At the HSE06 level, a Ga dangling bond (backed by three N) near the interface of SiO2 on the polar faces of Al0.25Ga0.75N (0.6 Å into the Al0.25Ga0.75N from interface 1, the metal face, (0001), of Al0.25Ga0.75N against SiO2, total charge 0, reaction: among the atoms of Ga-H + HCl, a step that breaks Ga-O, Ga-H and Cl-H and forms Al-Cl and H-H) (remark: one path at one site in one model; an end point may not be fully relaxed; may include a change elsewhere in the stack; the path dips below its end; not checked against measurements) shows a final-state energy relative to the isolated neutral passivated site and gas-phase HCl of -0.32 eV.